With r²SCAN ΔSCF on r²SCAN+rVV10 geometries, we obtain for a Cl atom (in Cl3HW; bonded to W; Cl-W 2.27 Å) of the adsorbed product of the step O-WCl4* + AlHMe2 → O-WHCl3* + AlMe2Cl (earlier: WCl5 binds at O-H and loses Cl as HCl) on (101) face of alpha-cristobalite SiO2 carrying 4.9 hydroxyls per square nanometre as single silanols (surface concentration Γ = 0.61 nm⁻²) (remark: not checked against measurements; the product may have lower forms; less sure, as electrons probably drifted into a level that the hole pulls down) a Cl 2p3/2 core-electron binding energy shift (ΔCEBE) relative to Cl bound to H in an isolated HCl molecule of -2.67 eV and a Cl 2p3/2 core-level shift minus its initial-state part, relative to Cl bonded to H in gas-phase HCl of -2.52 eV.
Calculations on a Zn atom (bonded to 4 O; 3.92 Å from the defect) at an O vacancy (charge 0; the missing O was bonded to 2 In and 1 Ga; nearest metals Zn at 1.5 Å, Ga at 1.8 Å, In at 2.2 Å, In at 2.4 Å and In at 3.7 Å) in amorphous InGaZnO_x (In/Ga/Zn molar ratio 1/2/1) with DFT (r2SCAN) (remark: not checked against measurements; a learned potential made the glass; with the core hole its sign may differ) yield a Zn 1s BE shift (initial state only) vs. mean Zn BE of the defect-free film of -0.12 eV and an initial-state chemical shift of the Zn 1s XPS binding energy from the same atom's defect-free value of 0.06 eV.
With r²SCAN+rVV10, we obtain for the etch step *GaF + *NH + HCl(g) → *GaF-Cl + *NH-H (HCl splitting its H-Cl bond over GaF and NH) on GaN(10-10) with each surface Ga terminated by one F and each surface N by one H (simulation cell of 0.99 nm²) (remark: charges from the smooth valence density) a Bader charge on the reacting Ga in the TS of 1.76 e, a Bader charge on the reacting N in the TS of -1.57 e, a Bader charge on the reacting Cl in the TS of -0.54 e and a Bader charge on the reacting H in the TS of 0.45 e.
Calculations on [Mg(C2H7O7P2)(H2O)4]⁺(aq) = [Mg(C2H6O7P2)(H2O)4](aq) + H⁺(aq) (ligand, in any protonation state: 1-hydroxyethane-1,1-diphosphonate) with ωB97M-V/C-PCM//B3LYP-D4 with no outer waters and a literature proton hydration energy (remark: the same calculation in ωB97M-V/SMD missed its lab check) yield a pKa (25 °C) of -1.3.
Calculations on a Si atom (bonded to N and 3 C) of intact adsorbed SiMe3(NMe2) on pristine monoclinic HfO2(001) (surface concentration Γ = 0.95 nm⁻²) with PBEsol ΔSCF on r²SCAN+rVV10 geometries (remark: not checked against measurements; the surface is metastable, as it has a lower form; a bond of the surface opens) yield a Si 2p3/2 binding energy shift with respect to Si bound to one N and 3 C in gaseous (dimethylamino)trimethylsilane of 0.60 eV.
With binary-encounter-Bethe (BEB) theory on Hartree-Fock orbitals with an ωB97M-V threshold, we obtain for gaseous YCl2(NHtBu) (name: (tert-butylamido)dichloroyttrium) (remark: not checked against measurements) a maximum total electron ionization cross section σ_max of 22.8 Å² and an energy of the electron-impact ionisation cross-section maximum of 74 eV.
Calculations on an O atom (bonded to 4 Zn; 3.81 Å from the defect) at an O vacancy (charge +2; the missing O was bonded to 1 Ga and 3 Zn; nearest metals Zn at 1.8 Å, Zn at 2.1 Å, Zn at 2.3 Å, Ga at 2.5 Å and Zn at 3.2 Å) in amorphous Ga-Zn oxide (Ga:Zn = 1:5) with HSE06 on r²SCAN geometries (remark: such values missed their lab check; a learned potential made the glass) yield a C_Q(¹⁷O) of 3.19 MHz.
Calculations on one impact of a neutral 5 eV F atom on Mo(110) without adsorbates (normal incidence, impact line 0.87 Å from a top Mo atom and 0.84 Å from another Mo atom 2.1 Å below the top, slab at 0 K) with r²SCAN+rVV10 on r²SCAN geometries (remark: not checked against measurements; one trajectory, not a mean) yield a lasting energy change of the relaxed slab holding the F and whatever left it, at rest, relative to the untouched slab and the free projectile of -5.04 eV.
Calculations on gaseous Hf(NMe2)2 (name: bis(dimethylamido)hafnium) with G0W0@ωB97X-D3(BJ)//ωB97X-D3(BJ) (remark: not checked against measurements) yield a binding energy of occupied level 7, counted from the highest, with levels of like energy grouped of 13.9 eV, a binding energy of occupied level 8, counted from the highest, with levels of like energy grouped of 15.2 eV, a binding energy of occupied level 9, counted from the highest, with levels of like energy grouped of 15.5 eV, a binding energy of occupied level 10, counted from the highest, with levels of like energy grouped of 15.5 eV, a binding energy of occupied level 11, counted from the highest, with levels of like energy grouped of 16.0 eV and a binding energy of occupied level 12, counted from the highest, with levels of like energy grouped of 19.9 eV.
With CCSD(T)//ωB97X-D3(BJ), we obtain for the protonolysis reaction CrO2Cl2(g) + N2H4(g) → CrO2(NH2NH)Cl(g) + HCl(g) (remark: the same calculation in ωB97M-V missed its lab check on transition metals' reaction enthalpies) a ΔrH(298 K) of -26.1 kJ/mol.
Calculations on a C atom (in CH3; bonded to 3 H, and to Zn of the surface) of reacted AlMe3 (split into C2H6Al (on O) and CH3 (on Zn)) on hydroxylated wurtzite ZnO(0001) with a bridging OH density of 5.6 × 10¹⁴ cm⁻² (surface concentration Γ = 0.92 nm⁻²) with HSE06 ΔSCF on r²SCAN+rVV10 geometries (remark: not checked against measurements; the slab has an unscreened polarization field; other products may be lower) yield a C 1s core-level shift (CLS) referenced to C coordinated by 3 H and Al in the free AlMe3 molecule of -3.14 eV.
Calculations on an N atom (in NH2; bonded to 2 H, and to 2 Al of the surface; one of 2 alike) of the adsorbed product of the step N2H4 → NH2* + NH2* (N2H4 dissociates at its N-N bond) on uncovered (111) face of aluminum (surface concentration Γ = 0.91 nm⁻²) with r²SCAN ΔSCF on r²SCAN+rVV10 geometries (remark: its lab check passed, but had no case like this; the product may have lower forms) yield a binding energy of the N 1s photoemission line (zero at the Fermi level, calibrated using one measured line) of 398.87 eV.
Calculations on the reaction Al(acac)Cl* → Al(acac)* + Cl* on Al-terminated Ni2Al3(10-11) (acac: acetylacetonate) with RPBE//rev-vdW-DF2 (remark: the saddle has no imaginary mode on a rigid slab) yield a barrier height from the adsorbed reactant to the transition state of 0.81 eV.
Calculations on the Os_In defect in indium phosphide (overall spin moment 0 μB when the defect charge is +1, 1 μB when it is 0) with DD-r²SCAN yield an ε(+/0) − Ev of 1.03 eV and an Ec − ε(+/0) of 0.45 eV.
With RPBE//rev-vdW-DF2, we obtain for the reaction Ru(dmbd)(CO)3* + O* → Ru(dmbd)(CO)2* + CO2* on Ru(10-15) precovered with 5.9 O per nm² (1.69 nm² cell, dmbd: 2,3-dimethylbutadiene) (remark: the layer rearranges into a higher form than its reference, and a lower one may exist; the search may have missed a lower arrangement of the layer; the clean surface was searched harder than the layer; it binds differently on the clean surface; the clean surface's cell may differ in width; the clean surface's value is doubtful) a ΔΔE_TS (covered − clean, each vs. gas phase) of 2.50 eV.
With TASK on r²SCAN+rVV10 geometries, we obtain for the short-circuited Ru(0001)/Pca2_1-ZrO2(111)/Ru(0001) heterostructure (6 cation planes thick, hcp Ru strained to fit the film, abrupt single-domain model, polarization counted from cubic fluorite, with 1/2 N added for each outermost cation at its top interface, polarized away from the top interface) (remark: the same calculation in HSE06 missed its lab check) an electron Schottky barrier height with polarization pointing away from the interface of 2.28 eV, an electron Schottky barrier height with polarization pointing toward the interface of 2.23 eV, a p-type Schottky barrier with polarisation pointing away from the interface of 2.81 eV and a φBp at the interface where P points from the film into the electrode of 2.86 eV.
Calculations on the vapor-phase ligand metathesis of IrHF5 with AlH3 giving IrH2F4 and AlH2F with transition-state theory with Eckart tunneling on r²SCAN-D4//ωB97X-D3(BJ) (remark: not checked against measurements; in ωB97M-V at 300 °C it's limited by collisions, so only an upper bound; needs a change of spin, so may be far slower; overstated, as the saddle lies below the reactants; a path in another spin may be far faster; strong spin-orbit coupling is left out) yield a log₁₀ of the high-pressure limiting rate coefficient in cm³ molecule⁻¹ s⁻¹ for the quartet channel at 100 °C of -9.4, a log₁₀ of the high-pressure limiting rate coefficient in cm³ molecule⁻¹ s⁻¹ for the quartet channel at 200 °C of -9.3, a log₁₀ of the high-pressure limiting rate coefficient in cm³ molecule⁻¹ s⁻¹ for the quartet channel at 300 °C of -9.3 and a log₁₀ of the high-pressure limiting rate coefficient in cm³ molecule⁻¹ s⁻¹ for the quartet channel at 400 °C of -9.2.
Calculations on an In atom (bonded to 6 O at 2.07 to 2.26 Å) in amorphous InGaZnO_x (In/Ga/Zn molar ratio 3/2/1) (defect-free, melt-quenched sample 8) with LAK on r²SCAN geometries (remark: such values missed their lab check, which had only other elements; a learned potential made the glass) yield a ¹¹⁵In quadrupole coupling C_Q (eQV_zz/h) of 145 MHz.
Calculations on a freestanding (010)-oriented ZrO2 thin film 6 cation layers thick, cut from the ferroelectric orthorhombic Pca2_1 phase (2 Y_Zr (2nd cation layer) + 1 V_O per 2×1 cell, cell area 54 Å², clean slab, polar axis ∥ [001]) with LDA on r²SCAN+rVV10 geometries (remark: not checked against measurements; the doped film is only metastable) yield an E_sol (from bixbyite Y2O3, releasing m-ZrO2) of -0.038 eV per Y and a ΔE_vac(doped) − ΔE_vac(undoped) with ΔE_vac taken as dopant-side face minus far face of 0.28 eV.
Calculations on the reaction O(surface) + 2 HCl(g) → 2 Cl(surface) + H2O(g) on tetragonal SrTiO3(001) with a SrO top layer, originally bare, after O-to-Cl substitution of 0.8 O per nm² at 2 Cl per replaced O (surface area of 1.21 nm² per cell) with HSE06//r²SCAN+rVV10 (remark: not checked against measurements) yield a coverage-averaged reaction energy, 0 → this coverage of -3.56 eV.
Calculations on the (Ca_Y–H_i) defect complex in bixbyite yttrium oxide (charge -1, spin 1/2, on the Y site with 6 O at a mean 2.28 Å, about C1 symmetry, nucleus: Y with 6 O at 2.24 to 2.33 Å and 1 H at 2.32 Å, 2.32 Å from the atom with the most spin) with hybrid DFT (HSE06) (remark: this charge is never the stable one; the isotropic part lacks core polarization) yield an isotropic part of the ⁸⁹Y hyperfine tensor of 9.56 MHz and a ⁸⁹Y dipolar hyperfine coupling constant T (A∥ = A_iso + 2T) of -0.36 MHz.
With PBEsol ΔSCF on r²SCAN+rVV10 geometries, we obtain for a C atom (bonded to H, O and 2 C; one of 4 alike) of intact adsorbed Ti(OiPr)4 on clean (010) face of orthorhombic NiSi (Pnma, shortest axis b) (surface concentration Γ = 0.44 nm⁻²) (remark: not checked against measurements; the thin slab distorts; the surface is metastable, as it has a lower form; partly dissociated, with a bond stretched by over 18%) a core-level C 1s binding-energy shift (relative to C bonded to H, O and 2 C in gaseous Ti(OiPr)4, after adding the adsorbate-free surface's work function) of -0.40 eV.
With HSE06 on r²SCAN+rVV10 geometries, we obtain for zinc-blende-type Al0.67Sc0.33N alloyed with Ca and Ti at cation fractions of 4.17% and 4.17%, respectively (stress-free, Al28Sc16Ti2Ca2N48 SQS supercell, one configuration) (remark: this method missed its lab check) a calculated band-gap energy (counting any defect levels) of 3.47 eV.
With hybrid DFT (HSE06), we obtain for interstitial Mn in diamond-cubic Ge (space group Fd-3m) (at the measured lattice, charge +2, spin 5/2, about Td symmetry, nucleus: Mn with 10 Ge at 2.57 to 2.88 Å, part of the defect and with the most spin) (remark: not checked against measurements) a ⁵⁵Mn quadrupole coupling constant CQ of 0.00 MHz.